Simulation summary

Calculations on Al on Si's site next to P on Si's site in Si2N2O [Cmc21] (charge +1, spin 1/2, about C1 symmetry, nucleus: P with 1 O at 1.52 Å and 3 N at 1.64 to 1.65 Å, part of the defect, 4.05 Å from the atom with the most spin) with HSE06 hybrid DFT (remark: the isotropic part lacks core polarization) yield a ³¹P Fermi contact hyperfine constant of -1.03 MHz and a dipolar ³¹P hyperfine coupling T (A∥ = A_iso + 2T) of 0.40 MHz.
Calculations on a Cr atom occupying a Ga lattice site (CrGa) in GaP (charge -2, spin 5/2, about Td symmetry, nucleus: P with 4 Ga at 2.35 to 2.37 Å, 5.97 Å from the atom with the most spin, mean of 12 alike) with DD-PBE0 on HSE06 geometries (remark: the isotropic part lacks core polarization) yield a ³¹P Fermi contact hyperfine constant of 12.3 MHz and a dipolar ³¹P hyperfine coupling T (A∥ = A_iso + 2T) of 0.76 MHz.
With r2SCAN on HSE06 geometries, we obtain for the Mg–P complex (MgIn–PIn) in InP (charge 0, spin 1/2, about C1 symmetry, nucleus: P with 1 P at 2.27 Å and 3 In at 2.61 to 2.68 Å, 4.0 Å from the atom with the most spin) (remark: the isotropic part lacks core polarization) a ³¹P Fermi contact hyperfine constant of 97.2 MHz and a dipolar ³¹P hyperfine coupling T (A∥ = A_iso + 2T) of 16.8 MHz.